DFT results

Formula; Symmetry; System; Theory; Result
MnTiGeO₅; #2; (011) surface plane; r²SCAN+U; γ_surf 1.02 J m⁻²
CuScO₂; #166; -; a learned potential, harmonic, on a structure that the potential relaxed and DFT didn't; "wavenumber of the lowest-lying q = 0 optical phonon computed with an ML potential (negative for an unstable mode) 140 cm^-1; maximum phonon frequency at Γ from a machine-learned interatomic potential (no NAC) 716 cm^-1; MLIP-predicted frequency of the softest cell-doubling mode (negative for an unstable mode) 48 cm^-1; largest imaginary phonon frequency from a machine-learning potential (given as negative, 0 if none) 0 cm^-1; highest phonon frequency from a machine-learned interatomic potential 788 cm^-1; average phonon frequency from a machine-learning interatomic potential 349 cm^-1"
Te₃S; #152; (011̄2) surface plane; r²SCAN+rVV10; γ_surf 0.27 J m⁻²
YNb₃O₆; #155; temperature: 300; Boltzmann equation in PET-MAD, on a structure that the potential relaxed and DFT didn't; "off-diagonal fraction κ_OD/κ_L at room temperature (phonon Boltzmann transport, MLFF) 0.63 %; Γ_4ph/Γ_total of heat-carrying modes (300 K, BTE, ML potential) 2.8 %; phonon MFP at 50% of cumulative κ_L at room temperature from the Boltzmann transport equation with an MLIP 67.6 nm; κ_ph(300 K) along a from Boltzmann transport with a machine-learned force field 33.58 W/m·K; κ_ph,b (300 K, MLIP + BTE) 33.58 W/m·K; c-axis lattice thermal conductivity at room temperature from the Boltzmann transport equation with a machine-learned potential 18.40 W/m·K"
LiAl₂; #194; -; r²SCAN; computed band gap 0.00 eV
Cu₂MgGeTe₄; #121; -; derived from AMSET without the carriers' screening of phonons (r²SCAN's bands fitted to HSE06's, with spin-orbit coupling), and from the phonons' Boltzmann equation (r²SCAN+rVV10); dimensionless figure of merit at 600 K, optimized over hole concentration, with the phonon thermal conductivity scaled from 300 K 0.57
Pd₃AuBi₈; #148; -; r²SCAN+rVV10; bulk modulus B_0 81 GPa
Al2Zr5N8; P-3m1; -; r²SCAN; bulk modulus B_0 226 GPa
NdAu₂Al₂; #129; -; r²SCAN; line resistivity at 8 nm linewidth and 300 K (square cross-section, r2SCAN) 29.7 micro-ohm cm
PbBi₃; #12; -; r²SCAN+rVV10; "density ρ 10.24 g/cm^3; decomposition energy (negative if stable) 35 meV/atom; E_coh per atom 2.65 eV atom⁻¹; DOS at the Fermi level 0.22 per eV per atom"
Tl₂GaSn(AsO₄)₃; #198; -; HSE; computed direct band gap 4.15 eV
PdPtS₂; #84; -; HSE; average volume per atom 17.1 Å³ per atom
MgCd2P2; P-3m1; -; DD-r²SCANH with spin-orbit coupling; DD-r²SCANH direct–fundamental gap difference E_g,dir − E_g 0.28 eV
Rb₂Te₂; #55; -; r²SCAN+rVV10; "G 11 GPa; Young's modulus 26 GPa"
SmSbS3; P21/c; -; r²SCAN; "density ρ 5.04 g/cm^3; decomposition energy (negative if stable) 79 meV/atom"
Hf₃GaN; #63; spin-orbit: if heavy; the Boltzmann equation for a metal (r²SCAN, scaled by Ziman's formula, with PBEsol's spin-orbit correction); electrical resistivity due to phonon scattering at 77 K in the Ziman approximation, using r2SCAN with any correction for spin-orbit interaction 5.23 micro-ohm cm